| Formula | Space group | Method | Elastic Debye temperature [K] |
|---|---|---|---|
| PtTiSi | P-62m | r²SCAN | 425.6 |
| HgLi2SiS3Se | Cm | PBEsol | 247.1 |
| ordered Si0.5Sn0.5 | P63mc | LDA | 327.0 |
| PbBaCl4 | P4/mmm | LDA | 187.5 |